Computed values

| crystal | system | method | remark | result |
|---|---|---|---|---|
| amorphous InGaZnO$_{4}$ generated with a cooling rate of 270 K/ps | In atom (bonded to 6 O; 2.68 Å from the defect) at interstitial H (charge +1; as a hydroxyl; nearest metals Zn at 2.4 Å, Zn at 2.6 Å, In at 2.7 Å, Ga at 3.0 Å and In at 3.0 Å) | r²SCAN | such values missed their lab check, which had only other elements; a learned potential made the glass; includes a lasting rearrangement of the glass | ¹¹⁵In quadrupole coupling C_Q (eQV_zz/h) 190 MHz; asymmetry parameter η of the electric field gradient tensor 0.51 |
| In-Ga-Zn oxide (amorphous, 2:1:1 metal atomic ratio) | In atom (bonded to 4 O; to 5 O without the defect; 3.56 Å from the defect) at interstitial H (charge -1; as a hydroxyl; nearest metals In at 2.6 Å, In at 2.6 Å, Ga at 2.6 Å, In at 3.0 Å and In at 3.1 Å) | LAK on r2SCAN geometries | such values missed their lab check, which had only other elements; a learned potential made the glass; it may ionize in a larger cell; metals trap two of the electrons, and in HSE06 such forms are almost never as stable as charge +1; includes a lasting rearrangement of the glass | ¹¹⁵In quadrupole coupling C_Q (eQV_zz/h) -321 MHz |
| amorphous In2O3 | In atom (bonded to 5 O; 2.75 Å from the defect) at interstitial H (charge +1; as a hydroxyl; nearest metals In at 2.7 Å, In at 2.8 Å, In at 3.1 Å, In at 3.2 Å and In at 3.2 Å) | LAK on r2SCAN geometries | such values missed their lab check, which had only other elements; a learned potential made the glass; includes a lasting rearrangement of the glass | ¹¹⁵In quadrupole coupling C_Q (eQV_zz/h) -205 MHz |
| In-Ga-Zn oxide (amorphous, 4:2:3 metal atomic ratio) | In atom (bonded to 5 O; 3.82 Å from the defect) at an O vacancy holding one H (charge -1; as H on metal; the missing O was bonded to 2 In and 2 Zn; nearest metals Zn at 1.8 Å, Zn at 1.9 Å, In at 2.1 Å, In at 2.5 Å and Zn at 3.6 Å) | HSE06 on r2SCAN geometries | such values missed their lab check, which had only other elements; a learned potential made the glass; it may ionize in a larger cell; metals trap two of the electrons, and in HSE06 such forms are almost never as stable as charge +1 | ¹¹⁵In quadrupole coupling C_Q (eQV_zz/h) 231 MHz |
| In-Ga-Zn oxide (amorphous, 2:3:1 metal atomic ratio) | In atom (bonded to 4 O at 2.05 to 2.07 Å), defect-free quenched configuration #2 | HSE06 on r2SCAN geometries | such values missed their lab check, which had only other elements; a learned potential made the glass | ¹¹⁵In quadrupole coupling C_Q (eQV_zz/h) -201 MHz |
| amorphous In-Ga-Zn oxide (In:Ga:Zn = 10:1:1) | In atom (bonded to 4 O and 1 H; to 6 O without the defect; 1.94 Å from the defect) at an O vacancy holding one H (charge +1; as H on metal; the missing O was bonded to 3 In; nearest metals In at 2.0 Å, In at 2.3 Å, In at 2.4 Å, In at 3.1 Å and In at 3.6 Å) | r²SCAN | such values missed their lab check, which had only other elements; a learned potential made the glass | ¹¹⁵In quadrupole coupling C_Q (eQV_zz/h) -219 MHz; asymmetry parameter η of the electric field gradient tensor 0.52 |
| In-Ga-Zn oxide (amorphous, 3:1:2 metal atomic ratio) | In atom (bonded to 5 O at 2.02 to 2.27 Å), defect-free quenched configuration #6 | r2SCAN with semicore states | such values missed their lab check, which had only other elements; a learned potential made the glass | ¹¹⁵In quadrupole coupling C_Q (eQV_zz/h) -344 MHz |
| amorphous In-Ga-Zn oxide (In:Ga:Zn = 3:1:1) | In atom (bonded to 6 O; 3.38 Å from the defect) at interstitial H (charge -1; as H on metal; nearest metals Ga at 1.7 Å, In at 1.8 Å, Zn at 2.7 Å, In at 3.2 Å and In at 3.3 Å) | HSE06 on r2SCAN geometries | such values missed their lab check, which had only other elements; a learned potential made the glass; usually not the lowest form at this charge | ¹¹⁵In quadrupole coupling C_Q (eQV_zz/h) 181 MHz |